Computed values

When FeAl5 in Pmma is calculated with r²SCAN, the bulk modulus B0 is 89 GPa. When Ni2HfSn in P63/mmc, no. 194 is calculated with r²SCAN, the bulk modulus B0 is 166 GPa. We ran r2SCAN+rVV10 on C8H12Br4 in P21/c, no. 14 and found that its bulk modulus B0 is 13 GPa. We ran r²SCAN on Ti2AlGe3 in Amm2, no. 38 and found that its bulk modulus B0 is 120 GPa. We ran r²SCAN on Zr2RuRh in P4/mmm, no. 123 and found that its bulk modulus B0 is 183 GPa. We ran r²SCAN on CoNi2 in I4/mmm, no. 139 and found that its bulk modulus B0 is 224 GPa. When LaAg7Zn5 in Imm2, no. 44 is calculated with r²SCAN, the bulk modulus B0 is 93 GPa. When BaPd3In2 in P6/mmm, no. 191 is calculated with r²SCAN, the bulk modulus B0 is 87 GPa. When La2AgGa3 in P3m1, no. 156 is calculated with r²SCAN, the bulk modulus B0 is 66 GPa. We ran r²SCAN on MnPd4PtP in P4/mmm, no. 123 and found that its bulk modulus B0 is 182 GPa. We ran r²SCAN on β-Li2BeSiO4 and found that its bulk modulus B0 is 116 GPa. We ran r²SCAN on Ta2Ni3Ru3 in Pmmm and found that its bulk modulus B0 is 267 GPa. When ZrCuSn in Pnma is calculated with r²SCAN, the bulk modulus B0 is 122 GPa. When Co4Ni7Pt in P-1, no. 2 is calculated with r²SCAN, the bulk modulus B0 is 222 GPa. We ran r²SCAN on ScNi3Al9 in R32, no. 155 and found that its bulk modulus B0 is 117 GPa. When LaNi2Zn4 in P42/mnm, no. 136 is calculated with r²SCAN, the bulk modulus B0 is 104 GPa. When CaGaAl in C2/m is calculated with r²SCAN, the bulk modulus B0 is 56 GPa. We ran r²SCAN on NbAuZnAl in Pmmm, no. 47 and found that its bulk modulus B0 is 153 GPa. When SrScTiPt2 in I-4m2, no. 119 is calculated with r²SCAN, the bulk modulus B0 is 95 GPa. We ran r²SCAN on MgIrSn in F-43m and found that its bulk modulus B0 is 115 GPa. When Sr2Rh4GaAs3 in P-4m2, no. 115 is calculated with r²SCAN, the bulk modulus B0 is 121 GPa. We ran r²SCAN on Mg2In8Bi in P4/mmm, no. 123 and found that its bulk modulus B0 is 42 GPa. We ran r²SCAN on YCu6O8 in Fm-3m and found that its bulk modulus B0 is 144 GPa. When PrCoGa in Pnma, no. 62 is calculated with r²SCAN, the bulk modulus B0 is 70 GPa.